- orthorhombic RuB2 [Pmmn]: optB88-vdW wavenumber of the lowest-lying optical phonon at the Brillouin zone centre (negative if imaginary) 124.8 1/cm
- zinc-blende GaN [F-43m]: LDA theoretical density 6.275 g/cm^3, average nearest-neighbour interatomic distance 1.931 Å, cell parameter a 4.459 Å, shortest distance between gallium and a neighbouring atom 1.931 Å; vs lab value: density = 6.095 g/cm³ (zincblende), a = 4.52 Å (3C, 298 K)
- tetragonal ordered Mg0.5Cd0.25Zn0.25O [P4/mmm]: HSE06@PBE calculated band-gap energy 1.72 eV
- SOD-MgO, -3% biaxial strain in the (001) plane: PBE calculated band-gap energy 2.77 eV; vs lab value: unstrained MgO (rock salt, Fm-3m): band gap = 7.7 eV
- V3Al2B [P4132]: PBE cell parameter a 6.764 Å
- trigonal NiCo2Si2 [P3m1], on the lattice of NiCo2Ge2: LDA average nearest-neighbour interatomic distance 2.308 Å, Si-site bond distance averaged over the first neighbor shell 2.449 Å
- monoclinic Pb3HfTi2O9 [Cm]: SevenNet-l3i5+D3(BJ) (machine-learned potential) isotropic shear modulus μ (Hill approximation) 46.94 GPa, E_Hill 122.4 GPa, VRH Poisson's ratio 0.303, polycrystalline longitudinal sound velocity 4.373 km/s, transverse acoustic velocity vT in polycrystalline form 2.323 km/s, elastic Debye temperature θD 326.8 K
- tetragonal Co3NiSi8 [I4/mmm], -1% biaxial strain in the (001) plane: PET-OMat-S (machine-learned potential) volume 12.8 Å³/atom